Computed values

crystal; symmetry; functional; remark; m_e* [m_0]
YInB₂N₄; Cm; DFT (PBE); -; 0.44
KLaTi₂O₆; P4/mmm; AM05; doubtful; 0.60